Formula  Space group  System  Theory  Nearest He–Ti separation [angstrom]  Shortest distance from He to any Ti site of the undistorted host lattice [angstrom]  Jump length λ of the helium atom [angstrom]
Ti (titanium)  P63/mmc  helium interstitial migration, at the highest saddle for diffusion within the (001) plane, He next to 3 Ti  r2SCAN  1.90  1.70  1.82